bare Pt(111) slab, one impact of a neutral 4 eV Xe atom, incident angle 45° (0° = normal), undeflected path 1.08 Å from one Pt and 1.87 Å from a second, both in the top layer, sample at 0 K, depths referenced to the topmost host atom, negative outward
functional: r2SCAN molecular dynamics
remark: one trajectory, not a mean
Ek(slab) after 161.1 fs: 0.49 eV
Ek(slab) after 173.1 fs: 0.63 eV
Ek(slab) after 245.1 fs: 0.48 eV
Ek(slab) after 281.1 fs: 0.39 eV
Ek(slab) after 317.1 fs: 0.56 eV
Ek(slab) after 389.1 fs: 0.85 eV

bare W(100) slab, one impact of a neutral 8 eV He atom, incident along the normal, on a line that passes 0.35 Å from W 1.5 Å below the top and 1.87 Å from W 3.1 Å below the top, slab at 0 K, depths below the host's highest atom, negative above it
functional: r2SCAN molecular dynamics
remark: one trajectory, not a mean
Ek(slab) after 0.7 fs: 0.00 eV
Ek(slab) after 4 fs: 0.00 eV
Ek(slab) after 7.5 fs: 0.00 eV
Ek(slab) after 11.1 fs: 0.00 eV
Ek(slab) after 15.2 fs: 0.02 eV
Ek(slab) after 20 fs: 0.14 eV

Si(100)-(2×1) surface with all dimers doubly occupied by Br (one per dimer atom), one impact of a neutral 50 eV Ar atom, incident along the normal, aimed at a point 0.1 Å from the highest atom, which is Br, on a line that passes 0.10 Å from Br 2.1 Å above the top and 0.70 Å from Si at the top, slab at 0 K, depths below the host's highest atom, negative above it
functional: r2SCAN molecular dynamics
remark: one trajectory, not a mean
Ek(slab) after 0.8 fs: 0.00 eV
Ek(slab) after 5 fs: 0.00 eV
Ek(slab) after 9.2 fs: 0.00 eV
Ek(slab) after 13.5 fs: 0.08 eV
Ek(slab) after 19.5 fs: 8.85 eV
Ek(slab) after 33.1 fs: 35.44 eV